Computed values

Calculations on an α-In2Se3-type monolayer of Ga2Se3 in its polar form (the polar form is taken with its fourfold metal below and sixfold above, doped by two symmetric gates, carriers at 300 K, atoms held fixed, steps are vacuum above minus below, each extrapolated to the plane midway between the outermost atoms) with r2SCAN+rVV10 (remark: not checked against measurements) yield an electrostatic potential step Δφ at a 2D hole density of 10×10¹³ cm⁻² of -1048.1 mV, an electrostatic potential step Δφ at a 2D hole density of 3×10¹³ cm⁻² of -1216.7 mV, an electrostatic potential step Δφ at a 2D hole density of 1×10¹³ cm⁻² of -1262.8 mV, a potential jump at n = p = 0 of -1285.3 mV, an electrostatic potential difference across the stack at an electron concentration of 1×10¹³ cm⁻² of -1288.3 mV and an electrostatic potential difference across the stack at an electron concentration of 3×10¹³ cm⁻² of -1295.8 mV.